a-InGaZnO4 (6.9 OH/nm²), band of the antisymmetric C-H stretch of CH3 bonded to Ga (4 modes per cell) at the reacting site before the step O-GaMe2* + H2O → O-GaMe(OH)* + CH4 (earlier: GaMe3 binds at O-H and loses Me as CH4), computational cell 1.2 nm² in area by GGA-PBEsol (remark: not checked against measurements; one small patch, and a learned potential made the glass; noisy force constants; rough, from few k-points) → IIR per cell (in-plane, x + y) 25 km/mol
4H-SiC, vanadium on the Si site, 4H polytype, charge -1, spin 1, on the quasi-cubic site of Si, about C3v symmetry, nucleus: Si with 4 C at 1.85 to 1.91 Å, 3.14 Å from the atom with the most spin, mean of 3 alike by PBEsol on HSE06 geometries → net unpaired spin inside the atomic Voronoi polyhedron 0.011 electrons
Fe-substituted AlN in the layered hexagonal phase, kept flat, with Fe at 4.17% cation-site occupancy, fully relaxed, single Al46Fe2N48 SQS by r²SCAN+rVV10 (remark: not checked against measurements) → energy difference from the wurtzite phase, E − E_wurtzite 213.7 meV per formula unit
reaction PtF6(g) + 5/2 SiH3N(CH3)2(g) → PtSi(s) + 3/2 SiF4(g) + 5/2 HN(CH3)2(g) + 5/2 H2(g) by CCSD(T) with measured sublimation enthalpies and rev-vdW-DF2's formation energy of the solid → enthalpy of reaction at 298 K -20.48 eV
a single Ag adatom on monolayer h-BN under 3% of biaxial tension by GGA-PBEsol (remark: the same calculation in r2SCAN+rVV10 missed its lab check on metal adatoms) → adsorption energy referenced to the isolated gas-phase atom (negative if bound) -0.178 eV
In-Ga-Zn oxide (amorphous, 5:1:3 metal atomic ratio), Ga atom (bonded to 4 O at 1.79 to 1.94 Å), quenched sample no. 5, free of defects by r²SCAN with semicore states (remark: such values missed their lab check; a learned potential made the glass; the sign means little, as η is near 1) → ⁷¹Ga quadrupolar coupling constant C_Q -22.2 MHz
α-cristobalite SiO2(101) surface with 4.9 single silanol groups/nm², reaction O-WF5* + Me2NNH2 → O-WF4(NHNMe2)* + HF (co-reactant's ligand exchange; following O-H* + WF6 → O-WF5* + HF; the grafted W is bonded to one O of the surface), simulation box cross-sectional area: 1.63 nm2 by HSE06-D3(BJ)//r²SCAN+rVV10 (remark: r2SCAN+rVV10 missed its lab check on barriers) → E_act (adsorbed reactants → TS) 1.21 eV, ΔE‡ relative to separated reactants 0.06 eV, reverse barrier from the adsorbed products 0.79 eV
a-In-Zn-O (cation ratio In:Zn = 1:5), O atom (of a hydroxyl; neighbours Zn at 2.01 Å (which has 4 O), Zn at 2.08 Å (5 O), In at 2.25 Å (5 O); H at 0.991 Å; 0.99 Å from the defect) at interstitial H (charge +1; as a hydroxyl; nearest metals Zn at 2.4 Å, In at 2.8 Å, Zn at 2.8 Å, Zn at 2.8 Å and In at 2.9 Å), 1 eV broadening, energies calibrated against the measured ZnO peak by r²SCAN with half a core hole (remark: not checked against measurements; a learned potential made the glass; includes a lasting rearrangement of the glass) → O K-edge absorption cross section at the 1st of 2 peaks 0.87 Mb, cross section at the 2nd of 2 maxima in the O K-edge NEXAFS 1.28 Mb
baddeleyite-type HfO2, C_O-Ca_Hf complex, charge 0, spin 1, on the O site with 3 Hf at a mean 2.08 Å, about C1 symmetry, nucleus: O with 4 Hf at 2.10 to 2.28 Å, 2.57 Å from the atom with the most spin by HSE → atomic p spin population ρp (PAW sphere) 0.026 electrons
interstitial H in amorphous In-Sn-Zn oxide (In:Sn:Zn = 3:1:2), 145-atom sample no. 5 by HSE (remark: a learned potential made the glass; the activation energy is too high, to judge by measurements on In-Ga-Zn oxides) → long-range migration barrier from the lowest-energy site, charge state +1 1.26 eV
diffusion of the pair of substitutional P and a vacancy on Al sites in bulk θ-CuAl2 by RPBE (remark: not checked against measurements) → activation barrier for migration 0.81 eV
amorphous SnO2, reaction Sn-O + HCl → Sn-Cl + H-O of one molecule with one Sn-O bond, at one 1.92 Å bond picked for a low transition state, with the attacked Sn bonded to 6 O, and the leaving O to 2 Sn at an angle of 140° to the bond by r²SCAN+rVV10 (remark: this method missed its lab check on reaction energies; a learned potential made the glass; other bonds change too; the search is unsure in glasses with a metal; the molecule falls apart with no barrier; the attacked bond doesn't fully break) → reaction energy relative to the gas-phase molecule and the pristine glass (negative = exothermic) -0.34 eV